Q: What does HSE06 on r²SCAN geometries give for an O atom (bonded to 4 In; 2.54 Å from the defect) at interstitial H (charge +1; as a hydroxyl; nearest metals Ga at 2.4 Å, In at 2.6 Å, In at 2.7 Å, In at 2.9 Å and In at 3.0 Å) in a-In–Ga–Zn–O with cation ratio In:Ga:Zn = 1:2:1 (remark: such values missed their lab check; a learned potential made the glass)?
A: The ¹⁷O C_Q is 1.99 MHz.

Q: What does r²SCAN-D4/SMD//B3LYP-D4 give for the reaction of the SiGe model cluster GeH2(SiH3)-SiH3 with HF2⁻ and NH4⁺ in water that breaks the Ge–Si bond (1 M pre-complexed etchant, +3 explicit H2O, direct reaction, no adduct formed) (remark: this method missed its lab check; the change with temperature is unreliable; ωB97M-V's barriers for Ge and SiGe are far above those from measured etch rates)?
A: The log10(k_Eyring/s⁻¹) per bond at 80 °C with 1 mol/L pre-associated etchant is -12.6.

Task: estimate the binary-encounter-Bethe (BEB) theory on Hartree-Fock orbitals with an ωB97M-V threshold result for gaseous TiCp2 (name: bis(cyclopentadienyl)titanium) (remark: not checked against measurements; Hartree-Fock's electronic state may differ from DFT's).
Answer: Maxwellian EII rate coefficient at kT_e = 2 eV 3.4e-15 m³/s, Maxwellian EII rate coefficient at kT_e = 3 eV 1.5e-14 m³/s, Maxwellian EII rate coefficient at kT_e = 5 eV 6e-14 m³/s and Maxwellian EII rate coefficient at kT_e = 10 eV 2.3e-13 m³/s

Task: estimate the transition-state theory on ωB97M-V//r²SCAN+rVV10 result for the reaction O-SiCl3* + H2O → O-SiCl2(OH)* + HCl (co-reactant's ligand exchange; following O-H* + SiCl4 → O-SiCl3* + HCl; the grafted Si is bonded to one O of the surface) on amorphous SiO2 with a surface OH concentration of 4.1 per nm² (in-plane supercell area 1.45 nm²) (remark: r2SCAN+rVV10 missed its lab check on barriers; a higher saddle may lie on the way; one patch of a glass that a learned potential made).
Answer: log₁₀ of the first-order rate constant for reaction from the adsorbed state, in s⁻¹, at 300 °C 3.5 and log₁₀ of the first-order rate constant for reaction from the adsorbed state, in s⁻¹, at 400 °C 4.5

Q: What does r²SCAN+rVV10 give for the reaction AsH2* + H* → AsH* + H2(g) (elimination from an adsorbed fragment; the group's H leaves with the other site's H, and its As atom bonds to that site) at the two atoms of one dimer (Si-AsH2 and Si-H) on Si(001)-(2×1) with all other surface sites capped by H (in-plane supercell area 2.36 nm²) (remark: not checked against measurements)?
A: The net reaction energy to the desorbed, separated products is 0.93 eV, the reaction energy to the adsorbed products, before desorption is 0.88 eV and the energy needed to release the adsorbed product into the gas phase is 0.05 eV.

Q: What does RPBE//r²SCAN+rVV10 give for the etch step *Ir + *OH + HCl(g) → *Ir-Cl + H2O(g) (HCl turning OH into H2O; once the site has reacted with 1 HCl) on bare IrO2(110) (1.20 nm² cell) (remark: not checked against measurements; its electronic state is in doubt)?
A: The reaction energy from the separated reactants to the separated products is 0.55 eV.

Q: What does RPBE//rev-vdW-DF2 give for adsorbed atomic H on Si-terminated TaSi2(10-12) (remark: the same calculation in rev-vdW-DF2 missed its lab check)?
A: The formation energy E_f with respect to gaseous H2 is -0.22 eV.

Task: estimate the r²SCAN+SOC result for InPtSc (No. 189) (structure optimized with r2SCAN).
Answer: ρλ along the a axis at constant λ 23.6 ×10⁻¹⁶ Ω m², product of bulk resistivity and electron mean free path for current along c, with constant mean free path 11.9 ×10⁻¹⁶ Ω m² and ρλ product (constant mean free path, from the direction-averaged conductivity) 17.8 ×10⁻¹⁶ Ω m²

Q: What does r²SCAN+rVV10 give for a surface Mo atom (bonded to 10 Mo, and to Al of the adsorbate; 0.1 Å below the adsorbate-free surface's top heavy atom) beside intact adsorbed AlCl3 on pristine Mo(110) (adsorbed at an areal density of 0.89/nm²) (remark: at best metastable, as a reacted form is lower)?
A: The shortest Mo–Mo bond is 2.60 Å, the max. Mo-Mo bond distance is 3.21 Å and the surface–adsorbate Mo–Al bond length is 2.60 Å.

Task: estimate the transition-state theory on ωB97M-V//PBE0-D3(BJ) result for the gas-phase reaction Zr(OiPr)4 + H2O → Zr(OH)(OiPr)3 + iPrOH (remark: not checked against measurements; the saddle lies below the separated products; a structure keeps a stray imaginary mode; the reactants first form a complex; the barrier from the reactants' complex may be much higher).
Answer: log10 of the pseudo-first-order rate constant in s⁻¹ at 100 Pa of co-reactant and 200 °C 1.4, log10 of the pseudo-first-order rate constant in s⁻¹ at 100 Pa of co-reactant and 300 °C 1.2 and log10 of the pseudo-first-order rate constant in s⁻¹ at 100 Pa of co-reactant and 400 °C 1.1

Q: What does r²SCAN + one-dimensional multiphonon theory with HSE06 coupling give for a P-for-Hf substitution (PHf) in monoclinic hafnium oxide (No. 14) (net magnetization 0 μB (q = +1), 1 μB (q = 0), metastable geometry for q = +1) (remark: one charge is never the lowest (negative U); the carrier changes its orbital on the way; one vibration describes it poorly; from an extrapolated curve; other routes probably dominate; such values missed their lab check badly, and real capture can be far faster)?
A: The σn(T = 300 K) for direct multiphonon capture of an electron at a defect of charge +1 is 3.1e-16 cm².

Q: What does HSE06 on r²SCAN geometries give for an O atom (bonded to 2 In and 2 Zn; 3.10 Å from the defect) at interstitial H (charge -1; as H on metal; nearest metals In at 1.8 Å, In at 1.9 Å, Zn at 2.8 Å, Zn at 3.0 Å and Zn at 3.3 Å) in a-InGaZnO4 at a low density of 5.24 g/cm³ (remark: such values missed their lab check; a learned potential made the glass; usually not the lowest form at this charge; includes a lasting rearrangement of the glass)?
A: The ¹⁷O C_Q is -3.29 MHz.

Q: What does ωB97M-V//r²SCAN+rVV10 give for bis(ethylcyclopentadienyl)ruthenium adsorbed on a full inhibitor layer of acetic acid (bound by AcOH + OH* → C2H3O2* + H2O; 4.5 per nm²), less one molecule per cell, on hydroxylated monoclinic ZrO2(-111), with 4.5 bridging OH per nm² (1.33 nm² cell) (remark: not checked against measurements)?
A: The E_ads of the molecule (negative = bound) is -1.33 eV.

Q: What does HSE06 on r²SCAN+rVV10 geometries give for a free-standing (101) film of 7 cation layers cut from non-polar orthorhombic (Pbcn) Hf0.5Zr0.5O2 (indexed on a 4.9 × 5.7 × 5.2 Å cell, Hf and Zr in alternate planes, bare) (remark: not checked against measurements)?
A: The surface energy (mean of both faces) is 1.54 J/m2, the energy with respect to the bulk monoclinic (P21/c) phase is 647.8 meV per cation, the energy of the uncleaved crystal above the bulk monoclinic phase (space group P21/c) is 84.1 meV per cation and the magnitude of the vacuum potential step across the slab is 0.00 eV.

Q: What does optB88-vdW//r²SCAN+rVV10 give for a full inhibitor layer of benzenethiol (bound by PhSH → C6H5* + S* + ½ H2) on bare Ru(0001) surface (1.57 nm² supercell, coverage of 1.9 molecules/nm²) (remark: r2SCAN+rVV10 missed its lab check on layers' densities and losses; the first product reacted further; this form may be reached only by further steps)?
A: The mean energy of reaction per molecule is -4.09 eV and the reaction energy for re-adsorption of the most weakly bound molecule is -3.82 eV.

Q: What does harmonic transition-state theory on RPBE//rev-vdW-DF2 give for the reaction C2H5* + O* → CH3CH* + OH* on Ir(211)?
A: The 200 °C forward rate constant per site at unit coverages, log10(k/s⁻¹) is -1.1, the 300 °C forward rate constant per site at unit coverages, log10(k/s⁻¹) is 1.4, the 400 °C forward rate constant per site at unit coverages, log10(k/s⁻¹) is 3.3 and the log₁₀(k_−1/s⁻¹), reverse step, per site with θ = 1 for each reacting adsorbate, T = 300 °C is -0.8.

Task: estimate the B3LYP-D4/C-PCM result for TS2 (Si–Ge hydrolysis by H2O, SiGe model cluster SiF3-GeH3, aqueous phase) (3 further explicit waters, in pure water, associative path; at this point: Si-Ge breaks and 2 H transfers).
Answer: Si–Ge distance to the leaving group 3.268 Å and magnitude of the unstable-mode frequency 151 1/cm

Q: What does r²SCAN-D4/SMD//B3LYP-D4 with no outer waters give for the anation of aqueous [CeF(H2O)7]²⁺ by F⁻ yielding [CeF2(H2O)6]⁺ + H2O (remark: the same calculation in ωB97M-V/SMD missed its lab check; the method's mean absolute error on like measurements is 8.8 log units; Ce's f orbital was held fixed, which can move it by several kJ/mol)?
A: The log₁₀ K_bind (25 °C) is 16.5.

Task: estimate the B3LYP-D4/C-PCM result for the aqueous cleavage of the Si-H bond of Si-H at a corner of a ten-atom cage cut from silicon and capped with H, as on a (111) face (a cluster model of silicon) by HF (explicit solvation by 3 extra waters, 1 molar etchant, direct channel, not via an adduct) (remark: this method missed its lab check).
Answer: Gibbs free energy at 25 °C of the upper point relative to the lower point (points taken from the ωB97M-V barrier) 140.7 kJ mol⁻¹

Task: estimate the transition-state theory on r²SCAN+rVV10 result for HfCl4 adsorbed on a full inhibitor layer of butanethiol (bound by BuSH → C4H9S* + ½ H2; 5.4 per nm²), less one molecule per cell, on bare Pt(111) surface (in-plane cell area 1.67 nm²) (remark: not checked against measurements; with estimated vibrations).
Answer: log10 of the rate constant for non-dissociative desorption in s⁻¹ at 150 °C 12.4

Q: What does RPBE//rev-vdW-DF2 give for the conversion of adsorbed AlH(CH3)2Cl and adsorbed ScCl2 into adsorbed Al(CH3)2Cl and adsorbed ScHCl2 on Al/Sc-terminated Al3Sc(111) (remark: the barrier may be too low, as DFT didn't follow the whole path; a lower minimum lies just before the saddle)?
A: The activation barrier with respect to the separately adsorbed reactants is 0.01 eV.

Q: What does rev-vdW-DF2 give for TiP-type hafnium phosphide?
A: The maximum phonon frequency without LO-TO splitting is 405 1/cm, the phonon zero-point energy is 0.042 eV/atom and the vibrational contribution to the molar entropy at 298 K, per mole of formula units is 57.2 J/(mol K).

Q: What does ωB97M-V//ωB97X-D3(BJ) give for the gas-phase protolysis RhH(CO)4 + HCOOH → Rh(HCOO)(CO)4 + H2 (remark: this method missed its lab check on transition metals' reaction enthalpies)?
A: The heat of reaction ΔH at 298 K is 48.0 kJ mol⁻¹, the Gibbs free energy of reaction at 100 °C and 1 bar is 62.7 kJ mol⁻¹, the Gibbs free energy of reaction at 200 °C and 1 bar is 66.6 kJ mol⁻¹, the Gibbs free energy of reaction at 300 °C and 1 bar is 70.2 kJ mol⁻¹ and the Gibbs free energy of reaction at 400 °C and 1 bar is 73.6 kJ mol⁻¹.

Q: What does HSE06 give for HfO2:Nd (18.8 cat%) in the monoclinic P21/c phase with compensating V_O on 4.69% of sites (cell and ions relaxed to zero stress, single Hf26Nd6O61 SQS cell) (remark: not checked against measurements; 4f levels left out)?
A: The calculated electronic band gap (counting any defect levels) is 5.52 eV.

Q: What does HSE06 on r²SCAN geometries give for a Zn atom (bonded to 4 O; 3.57 Å from the defect) at an O vacancy holding one H (charge +1; as H on metal; the missing O was bonded to 3 In and 1 Zn; nearest metals Zn at 2.0 Å, In at 2.2 Å, In at 2.2 Å, In at 2.7 Å and Zn at 3.3 Å) in amorphous In-Zn oxide (In:Zn = 1:1) (remark: such values missed their lab check; a learned potential made the glass)?
A: The C_Q (e²qQ/h) of ⁶⁷Zn is 29.2 MHz.

Q: What does ωB97M-V/SMD//B3LYP-D4 give for the first transition state in the aqueous cleavage of the Si-N bond of Si(OSiH3)2(NH2)-NHSiH3 (a cluster model of silicon oxynitride) by F⁻ (3 further explicit waters, etchant at 1 mol/L, associative path; at this point: Si-F forms)?
A: The Wiberg index of the scissile Si–N bond to the leaving group is 0.77, the intrinsic atomic orbital partial charge on the central silicon atom is 1.82 e, the IAO charge q(N) of the leaving atom is -1.19 e and the bond order (Wiberg) of the nascent Si–F bond is 0.13.

Q: What does r2SCAN give for an O atom (neighbours Ga at 1.81 Å (which has 4 O), Ga at 1.85 Å (4 O), In at 2.15 Å (5 O); 2.57 Å from the defect) at interstitial H (charge 0; as H on metal; nearest metals Ga at 2.2 Å, Ga at 2.9 Å, In at 3.1 Å, Ga at 3.3 Å and Ga at 3.3 Å) in amorphous In-Ga oxide (In:Ga = 1:5) (remark: a learned potential made the glass; the structure isn't a minimum in HSE06; this form is never the stable one in HSE06)?
A: The local s spin magnetization inside the PAW sphere is 0.002 electrons and the on-site p spin magnetisation within the PAW radius is 0.043 electrons.

Q: What does r2SCAN give for an O atom (bonded to 3 Ga; 2.68 Å from the defect) (the higher in shift of 2 such) at an O vacancy holding one H (charge -1; as H on metal; the missing O was bonded to 3 Ga; nearest metals Ga at 1.1 Å, Ga at 1.6 Å, Ga at 2.5 Å, Ga at 3.1 Å and Ga at 3.4 Å) in amorphous Ga2O3 (remark: not checked against measurements; a learned potential made the glass; metals trap two of the electrons, and in HSE06 such forms are almost never as stable as charge +1; without the cell's charged background, about 0.2 eV higher per unit of positive charge; with the core hole its sign may differ)?
A: The O 1s binding energy shift in the initial-state approximation, relative to the O mean in the pristine film is -0.35 eV and the initial-state O 1s core-level shift (CLS) from the same atom's binding energy in the pristine structure is -0.02 eV.

Q: What does r2SCAN give for an Mo atom dissolved interstitially in amorphous Nb2O5 (charge q = +6, average of all cells) (remark: a learned potential made the glass)?
A: The Bader charge of molybdenum (Mo) at the beginning of the diffusion hop is 2.81 e, the total magnetization at the starting point of the migration path is 0 μB, the distance from Mo to its nearest atom at the start of migration is 1.69 Å and the lattice strain energy of the amorphous network before the migration jump is 13.53 eV.

Q: What does HSE06 on r²SCAN geometries give for a Ga atom (bonded to 4 O at 1.84 to 1.94 Å) in a-In–Ga–Zn–O with cation ratio In:Ga:Zn = 1:3:2 (defect-free, melt-quenched sample 1) (remark: such values missed their lab check; a learned potential made the glass)?
A: The C_Q(⁷¹Ga) is 17.2 MHz.

Task: estimate the rev-vdW-DF2 result for the reaction CH3OH* → CH3O* + H* on Ni/Si-terminated NiSi(111) (remark: this method missed its lab check).
Answer: Ea from the adsorbed reactant 0.27 eV and apparent activation energy relative to the gas-phase reactant -0.58 eV

Q: What does HSE06 on r²SCAN geometries give for an O atom (bonded to 1 In, 1 Ga and 1 Zn; 3.07 Å from the defect) at interstitial H (charge -1; as a hydroxyl; nearest metals Ga at 2.7 Å, Zn at 2.7 Å, In at 2.9 Å, In at 2.9 Å and In at 3.1 Å) in amorphous In-Ga-Zn oxide (In:Ga:Zn = 2:2:1) (remark: such values missed their lab check; a learned potential made the glass; metals trap two of the electrons, and in HSE06 such forms are almost never as stable as charge +1)?
A: The ¹⁷O C_Q is -4.53 MHz.